According to HSE06, NiVO₄ (Cmcm, No. 63) has a calculated least direct gap of 1.20 eV, a density of 4.34 g/cm³ and an energy above competing phases of 183 meV/atom.
At the HSE06 level, ScAlCO (P63mc) shows a bulk modulus in HSE06 of 187 GPa, a shear modulus in HSE06 of 130 GPa and a Young's modulus in HSE06 of 317 GPa.
According to r2SCAN, delta-SrSiO₃ has an energy of formation of -3.25 eV/atom. Experiment gives SrSiO3 (C2/c) a formation enthalpy of -371.2 kcal/mol (single crystal, 298 K).
According to HSE06, Sr₂SnO₄ (P4₂/ncm, No. 138) has an energy of formation of -2.44 eV/atom.
At the PBEsol+DMFT at 600 K with a fixed double counting level, MAX-phase Ti₂GaN shows a magnetic ions' share of the states at the poorer edge of the gap by DMFT, taken as 0 if there is no gap or a wide band sets it of 0.00 %.
According to r2SCAN, Ni₃PdSi₄ (P2₁/m, No. 11) has an energy of formation of -0.46 eV/atom.
According to diffusion Monte Carlo on cohesion (with LDA's fixed nodes, against r2SCAN), BaSc₂Si₃O₁₀ (P2₁/m, No. 11) has a correction by diffusion Monte Carlo to the cohesive energy of 0.00 eV per atom.
At the r2SCAN+rVV10 level, Ag₂HgGeSe₃S (P1, No. 1) shows a bulk modulus of 43 GPa.
According to r2SCAN, SrBi2O4 (C2/m) has an energy of formation of -1.85 eV/atom.
According to r2SCAN+rVV10, BaCaBiF₇ (P2₁/c, No. 14) has an energy of formation of -3.59 eV/atom.
At the HSE06 level, K₂S₂ (P6̄2m, No. 189) shows a calculated least direct gap of 2.95 eV.
At the r2SCAN level, Na₂Pb₂Ge₂O₇ (P3̄, No. 147) shows a bulk modulus of 49 GPa.
At the r2SCAN level, Ca₅Y₃Se₈ (R3̄m, No. 166) shows a volume of 25.0 Å³/atom.
According to r2SCAN, the (11-21) surface of Sr2In7 (P-3m1) has a surface energy of 0.55 J/m2.
At the r2SCAN+U+rVV10 level, Gd₃CuO₆ (P1̄, No. 2) shows a bulk modulus of 138 GPa.
At the r2SCAN+U+rVV10 level, 2H-CuAlO2 (P63/mmc) shows a net moment of 0.00 μB/atom.